UTeS(101) surface (space group Pnma), top layer Te, then U
functional: DFT-r2SCAN
surface energy γ: 0.5 J m-2

Li2MgSi (space group P-43m), point defect Fe_{Mg}, 3c (0, 0.5, 0.5)
functional: r2SCAN with HSE06 band edges
charge-state transition level (0/+1) referenced to the VBM: 0.18 eV
donor ionization energy (0/+1): 0.31 eV
acceptor ionization energy (-1/0): 0.43 eV
charge-state transition level (-1/0) under the CBM: 0.07 eV

zinc-blende gallium(III) arsenide (space group F-43m), (C_{As} + C_{As}) complex
functional: DFT-HSE06
pairing energy (energy released on pairing) for (C_{As}–C_{As})[-2] from C_{As}[-1] + C_{As}[-1]: -0.49 eV

orthorhombic gallium ferrite(100) surface (space group Pna2_1), top layer 3 O, then Fe2Ga2O3, from the bulk band edges
functional: DFT-HSE06
ionization potential (IP): 7.9 eV

ferroelectric orthorhombic hafnium dioxide, point defect Mn_{i}
functional: DFT-HSE06
charge-state transition level (+3/+4) referenced to the VBM: 1.67 eV
charge-state transition level (+3/+4) under the CBM: 4.41 eV
charge-state transition level (+2/+3) referenced to the VBM: 2.53 eV
charge-state transition level (+2/+3) under the CBM: 3.55 eV
charge-state transition level (+1/+2) referenced to the VBM: 3.69 eV
charge-state transition level (+1/+2) under the CBM: 2.39 eV

YPd2Ga3 (space group P6/mmm), (0001) surface, ending in half a plane of Ga over YPd2
functional: DFT-r2SCAN
surface energy γ: 1.7 J m-2

YSc3O6 (space group Ia-3), point defect N_{O}
functional: DFT-HSE06
ZPL (e⁻ capture at q = 0): 3.23 eV
relaxation energy for electron capture in charge state 0: 1.19 eV
mean phonon energy ħω for electron capture at q = 0: 59 meV
lower limit on the Huang–Rhys factor for electron capture by a center of charge 0: 20.2
classical CC-diagram barrier to nonradiative electron trapping by a defect of charge 0: 0.87 eV
PL band maximum ħω_max for radiative capture of a CBM electron in charge state 0: 2.04 eV

BaYAgSe3(011) surface (space group Cmcm), top layer Ag, then Se
functional: r2SCAN+rVV10
filled surface-state position with respect to the VB maximum: 0.33 eV
mean tensile surface stress (τ11 + τ22)/2: 0.8 N/m

IGZO (space group P2/m), (W_{In} + F_{i}) complex, ordered alloy
functional: DFT-HSE06
remark: shallow levels aren't counted
most positive stable net charge: 2 e
minimum stable defect charge q: 1 e

double perovskite Ba2CaTeO6, point defect Ca_{Ba}
functional: r2SCAN with HSE06 band edges
number of unpaired electrons in the +1 charge state: 1
number of unpaired electrons in the 0 charge state: 0.00
number of unpaired electrons in the -2 charge state: 0.00

BaYCuS3 (space group Cmcm)
functional: DFT-r2SCAN
E_f: -2.0 eV atom⁻¹

GdAu(001) surface (space group Cmcm), top layer GdAu, then GdAu
functional: DFT-r2SCAN
surface energy γ: 1.2 J m-2

Cr3GaN(110) surface (space group P-4m2), top layer a half-occupied layer of Cr, then CrGaN
functional: DFT-r2SCAN
work function Φ: 4.2 eV

TiMn2 Laves phase(10-11) surface, top layer a half-occupied layer of Mn, then TiMn
functional: DFT-r2SCAN
surface energy γ: 2.4 J m-2

Na2YMoO4(PO4) (space group Ibca), (001) slab, top layer 2 O, then Mo, from the bulk band edges
functional: DFT-r2SCAN
CBM depth below vacuum: 3.2 eV

Ca2ZrO4 (space group Pbam), point defect Cl_{O}, 4g (0.23, 0.04, 0)
functional: r2SCAN with HSE06 band edges
remark: further charges may be stable
300 K emission peak width (FWHM) for capture of a VBM hole by the 0 charge state: 0.66 eV

yttrium gallium garnet (space group Ia-3d), point defect Si_{Ga}, Wyckoff position 24d at (0.38, 0, 0.25)
functional: DFT-HSE06
charge-state transition level (0/+1) referenced to the VBM: 5.32 eV
donor ionization energy (0/+1): 0.03 eV

Mg3BN3 (space group P63/mmc), (11-20) surface, ending in Mg3BN3 over Mg3BN3
functional: DFT-r2SCAN
perpendicular relaxation of the outermost magnesium atoms away from the slab's central plane: -0.11 Å
perpendicular relaxation of the outermost boron atoms away from the slab's central plane: -0.04 Å
perpendicular relaxation of the outermost nitrogen atoms away from the slab's central plane: -0.08 Å

CdZnS2 (space group Pmc21), (100) surface, ending in CdS over ZnS, from the bulk band edges
functional: DFT-r2SCAN
CBM depth below vacuum: 4.0 eV

Ca5Ga3 (space group I4/mcm), (110) surface, ending in half a plane of Ca2Ga2 over 2 Ca
functional: DFT-r2SCAN
work function Φ: 2.7 eV

β-gallia (space group C2/m), (Li_{Ga} + Ti_{Ga}) complex
functional: DFT-HSE06
remark: another spin is within 0.1 eV
total magnetic moment in charge state +2: 3 μB

rhombohedral aluminum trifluoride, point defect V_{Al}
functional: DFT-HSE06
remark: further charges may be stable
ZPL (e⁻ capture at q = -2): 5.80 eV
relaxation energy for electron capture in charge state -2: 2.57 eV
mean phonon energy ħω for electron capture at q = -2: 71 meV
lower limit on the Huang–Rhys factor for electron capture by a center of charge -2: 36.2
classical CC-diagram barrier to nonradiative electron trapping by a defect of charge -2: 1.02 eV
PL band maximum ħω_max for radiative capture of a CBM electron in charge state -2: 3.23 eV

strontium cyanate (space group R3c), point defect La_{Sr}, in equilibrium with the competing phases the host would decompose into
functional: r2SCAN with HSE06 band edges
remark: further charges may be stable
defect formation energy at mid-gap: 0.32 eV

Zn2MoO4(SeO3) (space group P2_1), (101) slab, top layer O, then O, Se (out of MoOSe), MoO (out of MoOSe), 2 O, ZnO2 and Zn, from the bulk band edges
functional: DFT-r2SCAN
CBM depth below vacuum: 4.5 eV